Calculated properties

Cd2GeO4 (space group I-42m) by r²SCAN (remark: without LO-TO splitting) -> top optical phonon 749 cm⁻¹
Mg2NiSc2 (space group I4/mmm), ε_biax = -1% in the (001) plane by MACE-MPA-0 (machine-learned potential) (remark: without LO-TO splitting) -> top optical phonon 239 cm⁻¹
zinc-blende MgSe, at p = 1 GPa by GGA-PBEsol (remark: without LO-TO splitting) -> top optical phonon 279 cm⁻¹
Cu2NbTi3 (space group P4/mmm) by PET-OMat-S (machine-learned potential) (remark: without LO-TO splitting) -> top optical phonon 247 cm⁻¹
CaClMgSb (space group R-3m), fixed CaMgAsCl cell by r²SCAN+D3(BJ) (remark: without LO-TO splitting) -> top optical phonon 311 cm⁻¹
ordered CsBa0.25Sr0.75Bi (space group I-42m), ε_biax = +0.8% in the (001) plane by r²SCAN (remark: without LO-TO splitting) -> top optical phonon 132 cm⁻¹
ZrTe (space group P-6m2), +2.4% biaxial strain in the (10-10) plane, other dimensions held by DFT-LDA (remark: without LO-TO splitting) -> top optical phonon 196 cm⁻¹
rutile O2Sn (space group P42/mnm), under uniaxial strain of +0.8% in the [110] direction by HSE (remark: without LO-TO splitting) -> top optical phonon 769 cm⁻¹ [lab value: unstrained O2Sn (rutile, P42/mnm): highest zone-centre phonon 776 cm⁻¹ (B2g Raman)]
BrCl4IRb2S (space group I4mm) by r²SCAN (remark: without LO-TO splitting) -> top optical phonon 327 cm⁻¹
AlCuMg (space group Imma) by HSE (remark: without LO-TO splitting) -> top optical phonon 434 cm⁻¹
ordered Li0.5K0.5AlS2 (space group I-4) by r²SCAN (remark: without LO-TO splitting) -> top optical phonon 451 cm⁻¹
Ge2NbSn (space group Pmc21) by HSE (remark: without LO-TO splitting) -> top optical phonon 272 cm⁻¹